DFT results

Calculations on Zr6CrSb2 [P-62m] with DFT-HSE06 yield a density of states within about 0.2 eV of the Fermi level of 0.461 states/eV per atom.
With r²SCAN+rVV10, we obtain for lanthanum palladium phosphide (La<sub>2</sub>PdP<sub>2</sub>) [P6<sub>3</sub>/mmc, No. 194] (P = 1.5 GPa) a density of states within about 0.2 eV of the Fermi level of 0.246 states/eV per atom.